We ran r²SCAN on a (1 0 0)-oriented PbS2 surface [Pnnm, no. 58] (film 10.8 angstroms in thickness) and found that its ionization energy is 4.63 eV.

We ran GGA-PBEsol on a (11-20)-oriented YGaN2 surface [P3m1, no. 156] (film 7.0 angstroms in thickness) and found that its ionization energy is 3.73 eV.

When Sr2PdNi3As4 [P-4m2, no. 115] is calculated with HISS, the density of states within about 0.4 eV of the Fermi level is 0.412 states/eV per atom.

When a (0 1 0)-oriented Ca2C2At surface [C2/c, no. 15] (film 8.5 angstroms in thickness) is calculated with GGA-PBEsol, the density of states within about 0.2 eV of the Fermi level is 0.341 states/eV per atom.

We ran HSE on La substituting for Sr in SrPd3Au2 [P6/mmm] (1 in 6) and found that its density of states within about 0.4 eV of the Fermi level is 0.307 states/eV per atom.

We ran r²SCAN on Si substituting for Al (site 1 of 2) in Al2TaNbO8 [Cm] (1 in 8) (remark: doubtful) and found that its net spin moment of the cell is 0.333 μB and its largest spin moment on one atom is 0.061 μB.

We ran vdW-DF-cx on a (11-20)-oriented CsRbAuCl surface [R3m, no. 160] (film 7.2 angstroms in thickness) and found that its electron affinity is 1.35 eV.

When Ni2GeSi [Pmc21] is calculated with DFT-LDA (remark: doubtful: it includes the strain energy of another functional's geometry), the formation energy is -0.43 eV/atom.

When Se(Br) in HfTiBr6 [P-31m, no. 162] (5.56% Se substitution) is calculated with r²SCAN+D3(BJ), the lattice constant a is 6.652 Å, the lattice constant c is 6.253 Å, the mean distance from the doped site to its 2 nearest neighbours is 2.476 Å and the change in volume per atom is 0.924 %.

When a (1 1 0)-oriented Ti4PtZn surface [P4/mmm, no. 123] (film 8.8 angstroms in thickness) is calculated with r²SCAN+SOC, the density of states within about 0.2 eV of the Fermi level is 1.052 states/eV per atom.

When Pb(Ge) (site 2 of 2) in Y2Ge [P31m, no. 157] (1 of 9 replaced) is calculated with HSE, the density of states within about 0.4 eV of the Fermi level is 0.873 states/eV per atom.

When Ca(Mn) (5-fold site) in Mn3N2 [I4/mmm, no. 139] (1 of 24 replaced) is calculated with r²SCAN (remark: doubtful: it includes the strain energy of another functional's geometry), the substitution energy is -0.28 eV.

When a (11-20)-oriented Sr2PdZn surface [R3m, no. 160] (film 8.8 angstroms in thickness) is calculated with HSE, the density of states within about 0.2 eV of the Fermi level is 0.457 states/eV per atom.

We ran GGA-PBEsol on MgCu3Ga2 [P6_3/mmc, no. 194] and found that its bulk modulus is 102 GPa.

When ScNi2P2 [P-3m1, no. 164] is calculated with AM05, the density of states within about 0.4 eV of the Fermi level is 0.713 states/eV per atom.

We ran r²SCAN on a (1 0 0)-oriented K2CuNbSe4 surface [Fddd, no. 70] (film 7.1 angstroms in thickness) (remark: doubtful: a missing or small moment may come from starting with too little spin, or none) and found that its surface energy is 0.94 J/m2.

We ran r²SCAN on the (101) surface of Mg5Au3 [I4/mcm] (11.9 Å film) and found that its density of states within about 0.2 eV of the Fermi level is 0.328 states/eV per atom.

We ran TASK on a (1 1 0)-oriented In2GeS surface [I-42d, no. 122] (film 6.3 angstroms in thickness) and found that its ionization energy is 4.82 eV.

We ran PET-OMAD-S (machine-learned potential) on Li2YLuPt2Ge2 [P-4m2] and found that its volume is 16.6 Å³/atom.

When a (0 1 0)-oriented Sr2HfTe4 surface [Pbam, no. 55] (film 13.1 angstroms in thickness) is calculated with N12-SX, the ionization energy is 4.67 eV.

We ran r²SCAN on Co(Zn) (site 2 of 5) in ZnS [Cm, no. 8] (1 of 15 replaced) and found that its substitution energy is 1.06 eV.

When Au(Pt) in CrPtPd6 [P4/mmm, no. 123] (1 of 4 replaced) is calculated with vdW-DF-C09 (remark: doubtful: it includes the strain energy of another functional's geometry), the substitution energy is -0.03 eV.

When F substituting for O (6-fold site) in Ba2HoTaO6 [I4/m] (16.7% F) is calculated with GGA-PBEsol (remark: doubtful), the net spin moment of the cell is 3.179 μB and the largest spin moment on one atom is 3.438 μB.

When Nb(Y) in A-type Y2O3 [P-3m1, no. 164] (1 of 18 replaced) is calculated with GGA-PBEsol, the substitution energy is 4.88 eV.

When Ta2Nb2CN3 [Cm] is calculated with HSE (remark: doubtful: it includes the strain energy of another functional's geometry), the formation energy is -1.13 eV/atom.

We ran PET-OMAD-S (machine-learned potential) on neutral V(Zn) (11-fold site) in Au6Zn8Sn [R-3, no. 148] (30-atom cell, chemical potentials of the pure elements) and found that its formation energy is 0.83 eV.

We ran r²SCAN+D3(BJ)-ATM on neutral H(i) in Rb2Ba3Cu2Sb2S10 [C2/m, no. 12] (38 atoms per supercell) and found that its net spin moment of the cell is 0.996 μB and its largest spin moment on one atom is 0.140 μB.

When neutral V(Au) in Mg4Rh2AuCu [R-3m, no. 166] (32-atom cell, chemical potentials of the pure elements) is calculated with r²SCAN, the formation energy is 1.51 eV.

When Ga(Si) in La2RhSi3 [P6/mmm, no. 191] (1 of 12 replaced) is calculated with HSE, the density of states within about 0.4 eV of the Fermi level is 0.373 states/eV per atom.

When Cu substituting for Os in PuOsB4 [Cmmm] (1 in 4) is calculated with GGA-PBEsol (remark: not the ground state), the lattice constant a is 7.298 Å, the lattice constant b is 9.351 Å, the lattice constant c is 3.495 Å, the mean distance from the doped site to its 10 nearest neighbours is 2.341 Å and the change in volume per atom is -0.642 %.

We ran WC on the (110) surface of FeNi2 [I4/mmm] (7.0 Å film) and found that its work function is 4.50 eV.

When a (0 0 1)-oriented Pt6Ni5P surface [Immm, no. 71] (film 17.2 angstroms in thickness) is calculated with HSE, the computed band gap is 0.00 eV.